DFT results

Compound & Symmetry & Method & Remark & Enthalpy of formation [eV/atom] \\
\hline
Ga2GeS & I-42d & vdW-DF2 & - & -0.42 \\
Pb7Ge9 & P3m1 & r2SCAN & - & 0.26 \\
Ag$_{4}$Zn$_{2}$InGa & Cmmm, #65 & OFR2 & - & 0.02 \\
ScPt2Ga & P63/mmc & HSE06 & doubtful: it includes the strain energy of another functional's geometry & -1.20 \\